Computed values

Crystal; Space group; System; Theory; a [Å]; Lattice parameter c [Å]; ρ [g/cm³]; Average nearest-neighbour interatomic distance [Å]; Shortest F–neighbor distance in the first coordination shell [Å]; First-shell F bond distance (max.) [Å]
Pb2LiCuS2F2; P-4m2; -3.6% biaxial strain in the (001) plane; HSE06; 3.830; 9.136; 7.273; 2.446; 2.499; 2.708